DFT results

crystal, system, method, remark, infrared intensity per cell for polarization perpendicular to the surface [km/mol]
α-cristobalite SiO2(101) slab bearing 4.9 single silanols (≡Si-OH) per square nanometer of surface, "band of the symmetric N-H stretch of NH2 bonded to Hf (one mode per cell) at the reacting site after the step O-HfBr3* + NH3 → O-HfBr2(NH2)* + HBr (earlier: HfBr4 binds at O-H and loses Br as HBr), cell area 1.6 nm²", rev-vdW-DF2, not checked against measurements; the product may have lower forms, 0.8